Simulation summary

* (100)-oriented Si (2×1 reconstruction, starting termination of one H per dimer atom, subsequent HCl uptake of 5.1 nm⁻²), recoil ejection of H from the surface, H recoil perpendicular to and away from the surface, site 1.55 Å below the outermost atom, 1 H–Si surface bond, cell area 1.18 nm², 0 K: RPBE on r2SCAN geometries (remark: the same calculation in r2SCAN missed its lab check on differences between elements' cohesive energies) unrelaxed removal energy of neutral H (all atoms fixed) 3.65 eV